Calculated properties

In7Al intermetallic [Fm-3m, cubic] | r2SCAN meta-GGA | volume: 25.1 A^3/atom
LiBaLuSe3 [Cmcm] | r2SCAN+rVV10 | density of states effective mass for electrons: 0.48 m_0 | electron effective density of states (Nc) at 300 K: 8.5e+18 cm⁻³ | E_CB2 − E_CB1: 0.68 eV | effective mass of a hole (m*_h): 0.68 m_0 | hole DOS effective mass: 0.90 m_0 | effective DOS N_v (T = 300 K): 2.1e+19 cm⁻³